Compound; Space group; Functional; Average electron effective mass [m_e]
TlCaUBr6; P-31c; r²SCAN+U; 2.60
francium lithium cadmium sulfide FrLiCdS2; I-4m2, #119; r²SCAN+rVV10; 0.24
YHAt2; P63/mmc, #194; r²SCAN+rVV10; 0.70
potassium osmium oxide K2OsO4; C2/m, #12; r2SCAN; 24.00
Zn2Si2AsP3; C2, #5; r2SCAN; 0.39
CsRb2CaF5; Immm; r2SCAN; 0.56
rubidium cerium zirconium selenide Rb2Ce2ZrSe6; C2/m, #12; r²SCAN+rVV10; 1.20
yttrium bismuth selenide YBiSe3; R3m, #160; r²SCAN+rVV10; 0.41
BaOHBr; Pnma, #62; r2SCAN; 0.40
magnesium cadmium zinc telluride MgCdZn2Te4; I-42m, #121; r²SCAN+rVV10; 0.15
TbAc2InO6; P21/c; r2SCAN; 0.37
C22H36N2O8S2; P-1, #2; r²SCAN+rVV10; 5.10
ordered Hf0.5Ti0.5S2; C2/m, #12; r²SCAN+rVV10; 0.74
potassium sodium zinc fluoride KNa2Zn2F7; I4/mmm, #139; r2SCAN; 0.52
rubidium chromium tin fluoride Rb2CrSnF6; C2/m, #12; r²SCAN+U; 3.20
strontium manganese zirconium oxide Sr3Mn2ZrO9; P-3m1, #164; r²SCAN+U; 0.69
C6H14O2S2; P-1, #2; r²SCAN+rVV10; 2.50
ThOSe; P4/nmm, #129; r2SCAN; 0.51
LiNiSO4F; P-1, #2; r²SCAN+U; 30.00
FeSr2SbO6; I4/m, #87; r²SCAN+U; 1.80
FeCrF5; P-1; r²SCAN+U; 1.50
Cu2Sr3O4Cl2; I4/mmm, #139; r2SCAN; 0.96
potassium lanthanum plutonium oxide K2LaPuO6; Fm-3m, #225; r2SCAN; 17.00
K2Cs2OBr2; I4/mmm, #139; r²SCAN+rVV10; 0.41
strontium calcium rhodium oxide Sr2CaRhO6; Fm-3m, #225; r2SCAN; 0.76
C9H6F3NOS; P21; r²SCAN+rVV10; 4.70
C10H4O2S2; P21/c, #14; r²SCAN+rVV10; 2.50
rubidium bismuth plutonium oxide Rb2BiPuO6; Fm-3m, #225; r2SCAN; 10.00
U2I6Br; P1; r²SCAN+U; 3.70
Li3Sr2TaN4; Pnnm; r2SCAN; 0.84
KBa4B3O9; Ama2, #40; r2SCAN; 0.59
yttrium chromium iridium oxide YCrIrO6; P-31c, #163; r²SCAN+U; 8.00